Computed values

Task: estimate the GGA-PBE result for Co₂SrP₃ (P2₁/c).
Answer: cell volume per atom 18.3 Å³ per atom

Q: What does MACE-MPA-0 (machine-learned potential) give for Al₂YbLaO₆ (P-3m1)?
A: The bulk modulus B is 119 GPa.

Q: What does GGA-PBEsol give for CaBaSb₄O₁₂ (P-31m)?
A: The E_f is -2.00 eV per atom.

Task: estimate the PBE+U result for Mg2Mn9ZnO16 (C2).
Answer: maximum local spin moment 4.550 Bohr magnetons